Computed values

PBE0 gives Ca2AsI (P3m1, #156) a computed largest spacing between adjacent energy levels near the Fermi level of 3.398 eV and a computed energy of the lowest unoccupied state relative to the highest occupied state of 3.398 eV.